DFT results

Crystal  Space group  System  Functional  Remark  Result
Ag2 Ga1 Y3  No. 123  -  PET-OMat-S (machine-learned potential)  -  shear modulus (Hill average) 29.03 GPa; Young's modulus (Hill average) 75.66 GPa; elastic constant C11 88.04 GPa; elastic constant C12 57.21 GPa; elastic constant C13 47.14 GPa; elastic constant C33 97.03 GPa
Ag1 Co2 Hf1  No. 123  on the lattice of HfCo2Cu  DFT-HSE06  -  density of states within about 0.2 eV of the Fermi level 0.148 states/eV per atom; spin polarisation near the Fermi level -73.97 %; largest spin moment on one atom 0.980 μB
K3AuC4N4  R3c  -  DFT-r2SCAN  -  static dielectric constant 6.0
HgZnTe2  Pmc21  -  SCAN  doubtful: it includes the strain energy of another functional's geometry  formation energy -0.32 eV per atom
Se1 Sr3 Te2  No. 71  -  DD-PBE0  -  theoretical smallest direct gap 3.443 eV
TlGa3Al2Sb6  P3m1  -  HISS  -  theoretical band gap 0.48 eV
InAl7N5AsP2  Pm  +2% uniaxial strain along [010]  DFT-r2SCAN  -  longest distance from P to its first shell of neighbours 2.408 Å
Na2 P1 Se4 Tl1  No. 121  at 4 GPa  DFT-PBEsol  -  lowest optical phonon at the zone centre (negative if imaginary) -43.57 cm⁻¹; mean electronic relative permittivity 7.584; long-wavelength refractive index (mean over directions) 2.754; birefringence (extraordinary less ordinary index) 0.253
BaIr2BP  I4mm  -  DFT-r2SCAN  -  resistivity times mean free path, ρλ (along c) 28.29 10⁻¹⁶ Ω m²
La2RhGe  Amm2  -  DFT-PBEsol  -  volume 24.3 Å³ per atom
BaAsBS4  C2/m  -  DFT-r2SCAN  -  mean distance from the As site to its 3 nearest neighbours 2.304 Å
Au1 F6 N1 O2  No. 10  at 1.5 GPa  r²SCAN+D4  -  theoretical band gap 2.32 eV